DFT results

crystal, symmetry, system, method, "coherence fraction κC/κL at room temperature (MLIP, BTE, one element's mass changed) [%]", "MLP-BTE ratio of four-phonon to total scattering for heat-conducting modes at room temperature, with the mass of one atomic species altered [%]", "phonon mean free path at 50% cumulative lattice thermal conductivity at room temperature (BTE, machine-learning potential, one element's mass changed) [nm]", "a-axis lattice thermal conductivity at room temperature (BTE, machine-learned potential, atomic mass of one element modified) [W m⁻¹ K⁻¹]", BTE-calculated LTC along the b axis at room temperature using a machine-learned force field with one element assigned a different mass [W m⁻¹ K⁻¹], "c-axis κL at room temperature (MLIP, phonon BTE, one element's mass modified) [W m⁻¹ K⁻¹]"
Y4Ni3ZrO14, R-3m, "temperature: 300, grain: 50, mass of: Y, mass: 44.0", "Boltzmann equation in PET-MAD, on a structure that the potential relaxed and DFT didn't, with Y's mass set to 44", 15.08, 15.0, 34.7, 4.42, 4.42, 4.56